{"formula": "Rb2MnHgCl6", "sg": "Fm-3m", "case": "(100) surface, 14.4 Å film", "xc": "MACE-MPA-0 (machine-learned potential)", "remark": "not the ground state", "surface formation energy [J/m^2]": 0.14}
{"formula": "NbRh", "case": "(001) slab, about 11 Å thick, with Ta for the outermost Nb", "xc": "HSE06 hybrid DFT", "theoretical VBM–CBM gap [eV]": 0.00}
{"formula": "YCoSb2", "sg": "P4/nmm", "case": "neutral Y vacancy, 32-atom cell", "xc": "HSE03", "electronic density of states near the Fermi level (within about 0.4 eV) [states/eV per atom]": 0.357, "spin polarization around the Fermi energy [%]": -17.55, "M_tot per cell [μ_B]": 14.03, "maximum site-projected spin moment [μ_B]": 1.761}
{"formula": "Cu4Al", "sg": "P213", "case": "Hg-on-Al substitution, 1 in 8", "xc": "HSE03", "electronic density of states near the Fermi level (within about 0.4 eV) [states/eV per atom]": 0.245}
{"formula": "D03 Ta3W", "xc": "DFT (PBEsol)", "average volume per atom [Å^3/atom]": 17.0}
{"formula": "Fe5Ga2Si", "sg": "I4/mmm", "case": "Hg-on-Ga substitution, 25% Hg", "xc": "PBEsol+SOC", "electronic density of states near the Fermi level (within about 0.4 eV) [states/eV per atom]": 1.073, "M_tot per cell [μ_B]": 15.44, "maximum site-projected spin moment [μ_B]": 2.407, "magnitude of the largest atomic orbital magnetic moment [μ_B]": 0.050}
{"formula": "LiBaBO3", "sg": "P21/c", "case": "Pb substituting for Li, 1 in 4", "xc": "r2SCAN meta-GGA", "theoretical width of the largest electronic gap close to E_F [eV]": 2.326, "theoretical electronic gap between occupied and empty levels [eV]": 1.084}
{"formula": "InGaNAs", "sg": "Pmc21", "xc": "HISS+SOC", "theoretical minimum direct band gap [eV]": 0.768}
{"formula": "hexagonal potassium lithium sulphate", "case": "Cl-on-O substitution (2-fold site), 1 in 24", "xc": "vdW-DF-cx", "remark": "doubtful: it includes the strain energy of another functional's geometry", "energy of substitution [eV]": 2.90}
{"formula": "LiZrPtGa", "sg": "F-43m", "case": "(110) facet, 8.9 Å film", "xc": "BEEF-vdW", "work function Φ [eV]": 3.32}
{"formula": "A15 Ta3Sn", "case": "Co-on-Sn substitution, 25% Co", "xc": "r2SCAN+SOC", "electronic density of states near the Fermi level (within about 0.4 eV) [states/eV per atom]": 1.090}
{"formula": "La5Sn2Ge", "sg": "Pbam", "case": "(010) facet, 6.3 Å film", "xc": "r2SCAN meta-GGA", "surface formation energy [J/m^2]": 0.93}
{"formula": "AgPb2ClBr4", "sg": "C2/m", "case": "(100) surface, 11.9 Å film", "xc": "r2SCAN meta-GGA", "surface formation energy [J/m^2]": 0.31}
{"formula": "Ti2CrIr", "sg": "Fm-3m", "case": "(110) facet, 8.6 Å film", "xc": "DFT-LDA", "remark": "doubtful: it includes the strain energy of another functional's geometry", "surface formation energy [J/m^2]": 3.03}
{"formula": "Ag2CdSiS4", "sg": "Pmn21", "case": "V substituting for Cd, 1 in 4", "xc": "r2SCAN+rVV10", "M_tot per cell [μ_B]": 3, "maximum site-projected spin moment [μ_B]": 2.493}
{"formula": "WCoRh7", "sg": "Fmm2", "xc": "r2SCAN meta-GGA", "electronic density of states near the Fermi level (within about 0.4 eV) [states/eV per atom]": 0.975, "spin polarization around the Fermi energy [%]": 0.69, "maximum site-projected spin moment [μ_B]": 1.853}